First-principles data

With PBEsol, we obtain for Lu2TaNbSe8 (space group P2) (remark: doubtful: the cell and its end members may not have kept one structure) an alloy formation enthalpy from the P2/c parent compounds LuTaSe4 and LuNbSe4 of 0.062 meV/atom.